DFT results

rev-vdW-DF2 predicts that Al(acac)(CH3) adsorbed on Al/Cu-terminated θ-CuAl2(101) (acac: acetylacetonate) has a maximum Al–O bond distance in the adsorbate of 1.87 Å and a maximum C–O bond distance in the adsorbate of 1.48 Å.